rock-salt indium nitride by DFT-r2SCAN => longitudinal speed of sound in a polycrystal 6.259 km/s, transverse speed of sound in a polycrystal 3.590 km/s, elastic Debye temperature 509.4 K; vs measured: InN (P63mc): Debye temperature = 660 K (calorimetric, fit over narrow temperature range, heat capacity Debye fit)
rock-salt cadmium sulfide in Fm-3m by DFT-PBEsol => longitudinal speed of sound in a polycrystal 4.746 km/s, transverse speed of sound in a polycrystal 2.533 km/s, elastic Debye temperature 311.6 K; vs measured: CdS (P63mc): longitudinal speed of sound = 4.5 km/s (300 K), Debye temperature = 219 K; CdS (hexagonal, class 6mm, P63mc): transverse speed of sound = 1800 m/s (piezoelectrically stiffened shear mode v4D)
Zr4Ni3PdSn4 in P-43m by DFT-r2SCAN => longitudinal speed of sound in a polycrystal 5.407 km/s, transverse speed of sound in a polycrystal 3.082 km/s, elastic Debye temperature 377.9 K
Ga4Al2AsP5 in P1 by GFN1-xTB (tight binding) => longitudinal speed of sound in a polycrystal 5.725 km/s, transverse speed of sound in a polycrystal 3.235 km/s, elastic Debye temperature 381.1 K
AlSb in F-43m by PBE+D3(BJ) => longitudinal speed of sound in a polycrystal 4.701 km/s, transverse speed of sound in a polycrystal 2.629 km/s, elastic Debye temperature 283.1 K; vs measured: longitudinal speed of sound = 4.91 km/s, transverse speed of sound = 2.84 km/s, Debye temperature = 292 K (zincblende, 300 K)
Sc2AsPO8 in I-4m2 by DFT-PBEsol => longitudinal speed of sound in a polycrystal 8.018 km/s, transverse speed of sound in a polycrystal 4.318 km/s, elastic Debye temperature 644.3 K
cubic CaTiO3 in Pm-3m by optB88-vdW => longitudinal speed of sound in a polycrystal 9.196 km/s, transverse speed of sound in a polycrystal 5.287 km/s, elastic Debye temperature 772.4 K; vs measured: CaTiO3 (Pnma): Debye temperature = 750 K; CaTiO3 (orthorhombic, Pnma): transverse speed of sound = 5.07 km/s (polycrystal); CaTiO3 (perovskite, Pnma): longitudinal speed of sound = 8.84 km/s (isotropic aggregate)
ordered KAl0.5In0.5Te2 in I-42m by DFT-r2SCAN => longitudinal speed of sound in a polycrystal 2.863 km/s, transverse speed of sound in a polycrystal 1.677 km/s, elastic Debye temperature 170.8 K